DFT results

At the r2SCAN level, trigonal Nd3ON2 (space group P-3m1) (remark: 4f levels left out) shows a calculated E_gap of 0.00 eV.